anticotunnite Li2S
functional: time-dependent LDA
main peak of electron energy loss by TDDFT: 17.3 eV

Tc3Pt4B5 [P-6m2]
functional: time-dependent LDA
main peak of electron energy loss by TDDFT: 28.4 eV

Ba2Cl6Mg [Fm-3m]
functional: time-dependent LDA
main peak of electron energy loss by TDDFT: 23.8 eV

CGaMo2 MAX phase
functional: time-dependent LDA
main peak of electron energy loss by TDDFT: 22.9 eV